Computed values

DFT-PBEsol run on Cd3Hg2S4Te (space group Imm2), -1.5% biaxial strain in the (100) plane finished: theoretical band gap = 0.0 eV
PET-MAD-S 1.6 (machine-learned potential) run on Ge6S2Te3Se (space group Cm) finished: shear modulus (Hill average) = 19.70 GPa, Young's modulus (Hill average) = 48.06 GPa, Poisson's ratio (Hill average) = 0.220, longitudinal speed of sound in a polycrystal = 3.229 km/s, transverse speed of sound in a polycrystal = 1.935 km/s, elastic Debye temperature = 217.1 K
HLE17 run on SnP2 (space group Pa-3) finished: density of states within about 0.4 eV of the Fermi level = 0.237 states/eV per atom
rVV10 run on YScTa (space group I4mm) (remark: doubtful: it includes the strain energy of another functional's geometry) finished: formation energy = 0.3 eV/atom
DFT-PBEsol run on LuTiNO2 (space group I2_12_12_1) finished: highest zone-centre vibration of the computed cell = 868.6 cm⁻¹
hybrid DFT (HSE06) run on SrZn2Ag3 (space group P6/mmm) finished: theoretical band gap = 0.0 eV
DFT-PBEsol run on Ta3MoW4 (space group P4/mmm) finished: phonon-limited resistivity at 300 K = 4 μΩ cm
MACE-MPA-0 (machine-learned potential) run on LaInGaAl2 (space group Cmcm) finished: volume = 22 Å³/atom
DFT (LDA) run on TiPtS3Se (space group P3m1) finished: formation energy = -0.9 eV/atom
HISS+SOC run on Ti3AuN2 (space group P63/mmc) finished: theoretical band gap = 0.0 eV
DFT (r2SCAN) run on CsSnSbBr6 (space group P312) finished: mean electron effective mass = 0.73 m_e
DFT (r2SCAN) run on K2Na2SnO4 (space group C2/m) (remark: without LO-TO splitting) finished: highest zone-center phonon frequency = 526 cm-1
vdW-DF3-opt2 run on Zr2InN (space group P63/mmc) finished: density of states within about 0.2 eV of the Fermi level = 0.415 states/eV per atom
SevenNet-0 (machine-learned potential) run on GaMoO4F (space group P4/nmm), pressure: 12 GPa (remark: without LO-TO splitting) finished: highest zone-center phonon frequency = 995 cm-1
hybrid DFT (HSE06) run on Ga2AlAs3 (space group P3m1), +2.4% biaxial strain in the (0001) plane (remark: without LO-TO splitting) finished: highest zone-center phonon frequency = 376 cm-1
DFT-PBEsol run on NaCuC2 (space group P4/mmm), +0.5% [100] uniaxial strain finished: volume = 17 Å³/atom
hybrid DFT (HSE06) run on Zr2AgAuZn2 (space group P-6m2), at 7.5 GPa finished: lowest optical phonon at the zone centre (negative if imaginary) = 79.94 cm⁻¹
DFT (LDA) run on rock-salt ZrN (space group Fm-3m), under uniaxial strain of +3% in the [111] direction, other dimensions fixed finished: density of states within about 0.2 eV of the Fermi level = 0.322 states/eV per atom, mean Fermi velocity = 10.17 10⁵ m/s, energy relative to the unstrained cell = 14.34 meV/atom, uniaxial stress, positive in tension = 13.06 GPa
r²SCANh run on ordered In0.25Ga0.75P0.5Sb0.5 (space group P-4m2), -1% isotropic strain within the (001) plane finished: theoretical smallest direct gap = 0.848 eV
vdW-DF run on Zr3RuCd2 (space group P4/mmm), same cell size and shape as Ti3RuCd2 finished: density of states within about 0.2 eV of the Fermi level = 0.870 states/eV per atom
DFT (r2SCAN) run on WSe3 (space group Pm-3m), under biaxial strain of +2.4% in the (001) plane, other dimensions fixed (remark: doubtful) finished: energy relative to the unstrained cell = 19.24 meV/atom
hybrid DFT (HSE06) run on HfZn (space group Pm-3m) finished: volume = 18 Å³/atom
DFT (r2SCAN) run on IrO2 (space group P4_2/mnm), -2% [100] uniaxial strain finished: density of states within about 0.2 eV of the Fermi level = 0.478 states/eV per atom, energy relative to the unstrained cell = 1.328 meV/atom, uniaxial stress, positive in tension = -1.992 GPa
GW (G0W0 from r²SCAN) run on LaGeTaO6 (space group P-31c) finished: theoretical band gap = 5.7 eV